HSE06@PBE predicts that the (100) surface plane of orthorhombic Ga2AlNP2 (Imm2) (t_film = 3.6 Å) has a conduction band minimum below the vacuum level of 3.8 eV.
PBE+U predicts that rhombohedral BaSrZr2O6 (R3m) (remark: doubtful) has a hole effective mass (harmonic mean over directions) of 1.353 m_e.